gaseous Ru(NMe2), name: (dimethylamido)ruthenium by PBE0-D3(BJ)//ωB97X-D3(BJ) (remark: the doublet is spin-contaminated, so the true gap may differ much) → electronic energy of the doublet relative to the quartet 0.46 eV
gaseous RuCl(CO), name: carbonylchlororuthenium by PBE0-D3(BJ)//ωB97X-D3(BJ) (remark: a ground state's spin is unsure) → electronic energy of the doublet relative to the quartet 0.23 eV
gaseous MoCp2⁺, quartet, cation of: bis(cyclopentadienyl)molybdenum by PBE0-D3(BJ)//ωB97X-D3(BJ) (remark: the doublet is spin-contaminated, so the true gap may differ much) → electronic energy of the doublet relative to the quartet 0.57 eV
gaseous Fe(PF3)3⁻, quartet, anion of: tris(trifluorophosphine)iron by PBE0-D3(BJ)//ωB97X-D3(BJ) (remark: a ground state's spin is unsure) → electronic energy of the doublet relative to the quartet 0.17 eV